[PBEsol on rescaled r2SCAN geometries] ruthenium aluminide (#221), freestanding 0.63 nm thick membrane with (110) surface orientation, made, slab of 3 atomic layers, ordered O adlayer (7.9 atoms/nm²) on the top surface (remark: functionals differ widely on its moments): maximum atomic magnetic moment = 0.00 μ_B
[PBEsol on rescaled r2SCAN geometries] rhodium (#225), freestanding 0.44 nm thick membrane with (111) surface orientation, made, 2 monolayers (remark: the relaxation wasn't fully converged): maximum atomic magnetic moment = 0.00 μ_B
[r²SCAN] Ru (P63/mmc), cleavage through a sheet of Si on Ru sites in the (0001) plane, 3.95 Si per nm² or 1 per 4 primitive cells of the plane, neutral cell, cut between atomic planes 2.13 Å apart: max. atomic magnetic moment (rigid opening displacement δ = 0.65 Å) = 0.32 μ_B, max. atomic magnetic moment (rigid opening displacement δ = 0.9 Å) = 0.44 μ_B, max. atomic magnetic moment (rigid opening displacement δ = 1.4 Å) = 0.57 μ_B, max. atomic magnetic moment (rigid opening displacement δ = 2.2 Å) = 0.60 μ_B, maximum atomic moment m_max in the large-separation limit of rigid cleavage = 0.58 μ_B
[r²SCAN] Ir (Fm-3m), free-standing 0.97 nm diameter [110] nanowire, 14 atoms per repeat (remark: magnetic here, unlike the bulk, perhaps spuriously; functionals differ widely on its moments): maximum atomic magnetic moment = 0.48 μ_B, minimum local magnetic moment (negative if antiparallel to the largest) = -0.05 μ_B, summed site magnetic moments Σm_i per 14-atom cell = 3.14 μ_B
[GGA-PBEsol] Co (P63/mmc), cleavage through a sheet of Sn on Co sites in the (0001) plane, 4.78 Sn per nm² or 1 per 4 primitive cells of the plane, neutral cell, cut between atomic planes 1.98 Å apart: max. atomic magnetic moment (rigid opening displacement δ = 0.25 Å) = 1.72 μ_B, max. atomic magnetic moment (rigid opening displacement δ = 0.45 Å) = 1.75 μ_B, max. atomic magnetic moment (rigid opening displacement δ = 0.51 Å) = 1.76 μ_B, max. atomic magnetic moment (rigid opening displacement δ = 0.65 Å) = 1.77 μ_B, max. atomic magnetic moment (rigid opening displacement δ = 0.9 Å) = 1.78 μ_B, max. atomic magnetic moment (rigid opening displacement δ = 1.4 Å) = 1.79 μ_B